According to HSE06-D3(BJ)//r²SCAN+rVV10, the reaction O-H* + LaCp3 → O-La(C5H5)2* + CpH (first ligand exchange) on α-cristobalite SiO<sub>2</sub>(101) surface with 4.9 single silanol groups/nm² (in-plane supercell area of 1.63 nm²) (remark: r2SCAN+rVV10 missed its lab check on barriers) has an activation energy from the adsorbed state of 0.78 eV, a transition-state energy relative to the separated reactants of -0.88 eV and a back-reaction barrier from the surface-bound products of 0.48 eV.
According to r²SCAN+rVV10, the etch step F2(g) → F (on a further Ge and a further Ge) + F (on the site's own Ge), with the surface's Ge-Ge parted (the first reaction of F2 near the Ge-Ge back bond of (*Ge)GeF3; once the site has reacted with 2 F2) on Ge(100)-(2×1), with one F on each dimer atom (1.28 nm² cell) (remark: this method missed its lab check on barriers; another bond may react more easily; no saddle was found) has an activation energy relative to the start of the reaction path of 0.00 eV.